Within r²SCAN, Cu8Ge3 (space group C2/m, #12) (remark: metallic, and in good metals electrons carry most of the heat) is found to have a bulk modulus divided by modulus of rigidity of 3.41, a longitudinal elastic wave velocity (vl) of 4.66 km/s, a transverse sound velocity of 2.14 km/s, a Debye sound velocity vD of 2.41 km/s, a θD of 309 K and a κL,min of 0.92 W/m·K.
Within r2SCAN+rVV10, C20H25NO5 (space group P1, #1) is found to have a bulk modulus divided by modulus of rigidity of 2.42, a longitudinal elastic wave velocity (vl) of 3.66 km/s, a transverse sound velocity of 1.89 km/s, a Debye sound velocity vD of 2.12 km/s, a θD of 313 K and a κL,min of 1.0 W/m·K.
Within r2SCAN+rVV10, AuIrTe4 (space group P2/m, #10) is found to have a bulk modulus divided by modulus of rigidity of 1.34, a longitudinal elastic wave velocity (vl) of 3.07 km/s, a transverse sound velocity of 1.88 km/s, a Debye sound velocity vD of 2.07 km/s, a θD of 207 K and a κL,min of 0.43 W/m·K.
brannerite-type ZnV2O6 (space group C2/m, #12) was studied in r²SCAN, where its bulk modulus divided by modulus of rigidity equals 1.62, its longitudinal elastic wave velocity (vl) equals 5.03 km/s, its transverse sound velocity equals 2.93 km/s, its Debye sound velocity vD equals 3.25 km/s, its θD equals 433 K and its κL,min equals 1.2 W/m·K.
Ca8In2Ge (space group C2/m, #12) was studied in r²SCAN (remark: metallic, and in good metals electrons carry most of the heat), where its bulk modulus divided by modulus of rigidity equals 1.52, its longitudinal elastic wave velocity (vl) equals 4.24 km/s, its transverse sound velocity equals 2.51 km/s, its Debye sound velocity vD equals 2.78 km/s, its θD equals 260 K and its κL,min equals 0.51 W/m·K.
Sr3Au2As4 (space group C2/m, #12) was studied in r2SCAN+rVV10 (remark: metallic, and in good metals electrons carry most of the heat), where its bulk modulus divided by modulus of rigidity equals 2.27, its longitudinal elastic wave velocity (vl) equals 3.57 km/s, its transverse sound velocity equals 1.88 km/s, its Debye sound velocity vD equals 2.10 km/s, its θD equals 214 K and its κL,min equals 0.48 W/m·K.
La8P3Te4Se (space group R-3m, #166) was studied in r2SCAN+rVV10 (remark: metallic, and in good metals electrons carry most of the heat), where its bulk modulus divided by modulus of rigidity equals 1.79, its longitudinal elastic wave velocity (vl) equals 4.40 km/s, its transverse sound velocity equals 2.49 km/s, its Debye sound velocity vD equals 2.77 km/s, its θD equals 264 K and its κL,min equals 0.53 W/m·K.
Within r²SCAN, spinel-type HgAl2Se4 is found to have a bulk modulus divided by modulus of rigidity of 2.59, a longitudinal elastic wave velocity (vl) of 4.27 km/s, a transverse sound velocity of 2.16 km/s, a Debye sound velocity vD of 2.42 km/s, a θD of 253 K and a κL,min of 0.59 W/m·K.
Within r²SCAN, YCo2RhSi2 (space group Imma, #74) (remark: metallic, and in good metals electrons carry most of the heat) is found to have a bulk modulus divided by modulus of rigidity of 1.65, a longitudinal elastic wave velocity (vl) of 6.85 km/s, a transverse sound velocity of 3.97 km/s, a Debye sound velocity vD of 4.40 km/s, a θD of 543 K and a κL,min of 1.4 W/m·K.
kaliochalcite (KCu2H3S2O10) was studied in r²SCAN, where its bulk modulus divided by modulus of rigidity equals 1.74, its longitudinal elastic wave velocity (vl) equals 5.31 km/s, its transverse sound velocity equals 3.03 km/s, its Debye sound velocity vD equals 3.37 km/s, its θD equals 457 K and its κL,min equals 1.3 W/m·K.
NaSm3GeS7 (space group P63, #173) was studied in r²SCAN, where its bulk modulus divided by modulus of rigidity equals 1.93, its longitudinal elastic wave velocity (vl) equals 4.82 km/s, its transverse sound velocity equals 2.67 km/s, its Debye sound velocity vD equals 2.98 km/s, its θD equals 318 K and its κL,min equals 0.73 W/m·K.
Ca4Mg (space group C2/m, #12) was studied in r²SCAN (remark: metallic, and in good metals electrons carry most of the heat), where its bulk modulus divided by modulus of rigidity equals 2.68, its longitudinal elastic wave velocity (vl) equals 4.36 km/s, its transverse sound velocity equals 2.18 km/s, its Debye sound velocity vD equals 2.44 km/s, its θD equals 215 K and its κL,min equals 0.42 W/m·K.